DFT results

Q: What does LDA give for the (100) surface plane of SrAg2AlSb (I4mm) (8.9 Å film)?
A: The work function φ is 3.76 eV.

Q: What does PBE give for the point defect Sb_Ta in a sheet of tantalum diselenide (8.33% Sb)?
A: The electronic DOS in a window of about ±0.4 eV centered on the Fermi energy is 0.518 states/eV per atom.